Simulation summary

According to GGA-PBEsol, ZnO (zinc oxide) has an average electron effective mass of 0.14 m₀. As measured, ZnO (P63mc) has an electron mass of 0.27 m_e (mean value).

According to r²SCAN, hexagonal sodium antimonide ((0001)-plane biaxial strain: +1%) has an average electron effective mass of 0.12 m₀.

According to SCAN, SnZnS2 [P-4m2] (remark: doubtful: the gap is so narrow that the bands may be inverted) has an average electron effective mass of 0.35 m₀.

According to r2SCAN+SOC, ScGaN2 [P3m1] has an average electron effective mass of 0.23 m₀.

According to GGA-PBE, calcite-type zinc carbonate has an average electron effective mass of 0.67 m₀.

According to LDA, BAlN₂ [R3̄m, #166] has an average electron effective mass of 0.45 m₀.

According to WC, ZnSe (zinc selenide) has an average electron effective mass of 0.09 m₀. When ZnSe (F-43m) is measured, the electron mass is 0.16 m_e (298 K, density-of-states).

At the PBE+D3 level, wurtzite boron phosphide [P6₃mc, #186] (P = 4 GPa) shows an average electron effective mass of 0.34 m₀. When BP (zincblende, F-43m) at ambient pressure is measured, the electron mass is 0.67 m_e (300 K).

At the LDA level, half-Heusler TaFeSb [F-43m] shows an average electron effective mass of 0.33 m₀.

At the LAK level, Al₃AsSb₂ [P3m1, #156] (uniaxial strain ε = +1.5% along [0001]) shows an average electron effective mass of 0.13 m₀.

According to rev-vdW-DF2, Ga₂AlBN₄ [P4̄2m, #111] has an average electron effective mass of 0.29 m₀.

At the GGA-PBEsol level, K₂PtBr₄ (potassium tetrabromoplatinate(II)) [P4/mmm, #123] ((001)-plane biaxial strain: -2%) shows an average electron effective mass of 0.62 m₀.

According to GGA-PBEsol, RbLiS [P4/nmm] has an average electron effective mass of 0.31 m₀.

According to r²SCAN, GaB₂As₂Sb [I4̄m2, #119] has an average electron effective mass of 0.20 m₀.

At the r²SCAN level, GaBP₂ [P3m1, #156] shows an average electron effective mass of 0.32 m₀.

At the GGA-PBEsol level, HfSiC₂ [R3m, #160] (keeping the TiSiC₂ lattice) (remark: doubtful) shows an average electron effective mass of 0.43 m₀.

At the GGA-PBEsol level, InGaAlAs3 [Imm2] shows an average electron effective mass of 0.04 m₀.

At the PBEsol+D3(BJ) level, AlBPSb [P3m1, #156] (P = 9 GPa) shows an average electron effective mass of 0.35 m₀.

At the GGA-PBE level, MgHgS₂ [P4̄m2, #115] ((001)-plane biaxial strain: -2%) shows an average electron effective mass of 0.15 m₀.

According to PBEsol+SOC, hexagonal Li3P [P63/mmc] has an average electron effective mass of 0.29 m₀.

At the mBJ level, NaInO₂ (sodium indate) [R3̄m, #166] (under uniaxial strain of +1% in the [0001] direction, other dimensions fixed) shows an average electron effective mass of 0.43 m₀.

According to PBE+D2, wurtzite boron nitride ((112̄0)-plane biaxial strain: +0.8%) has an average electron effective mass of 0.42 m₀.

According to PBE+D4, Ca₃NSb [Pm3̄m, #221] ((111)-plane biaxial strain: -1%) (remark: doubtful: the gap is so narrow that the bands may be inverted) has an average electron effective mass of 0.13 m₀.

At the GGA-PBE level, AlN [F-43m] shows an average electron effective mass of 0.36 m₀.